Simulation summary

Q: What does DFT (r2SCAN) give for orthorhombic Co5Ni in Cmmm?
A: The density of states within about 0.2 eV of the Fermi level is 0.911 states/eV per atom, the spin polarisation near the Fermi level is -70.56 % and the largest spin moment on one atom is 1.943 μB.

Q: What does PET-MAD-S 1.6 (machine-learned potential) give for orthorhombic Al3S4 in Cmmm?
A: The energy of formation is -1.1 eV per atom.

Q: What does MS1 give for orthorhombic ordered Cu2HgSi0.5Ge0.5S4 in Amm2?
A: The hole mass (harmonic mean over directions) is 0.335 m_e.

Q: What does DFT (r2SCAN) give for Ce3FeIn in Pm-3m (remark: without LO-TO splitting)?
A: The top optical phonon is 118 cm⁻¹.